First-principles data

According to binary-encounter-Bethe (BEB) theory on Hartree-Fock orbitals with an ωB97M-V threshold, gaseous Rh(acac)(C2H4) (name: (acetylacetonato)(ethylene)rhodium) (remark: not checked against measurements) has an electron-impact total ionization cross section (TICS) at 8 eV of 0.125 Å² and an electron-impact total ionization cross section (TICS) at 10 eV of 0.651 Å².
According to r2SCAN meta-GGA, brittle cleavage parallel to the (211) crystallographic plane of SrO (Fm-3m) (cleavage across an interplanar gap of 1.05 Å, exposing Sr and O atoms on each side) has a broken-bond density of 24.5 per nm² and a longitudinal elastic constant normal to the plane of 172 GPa.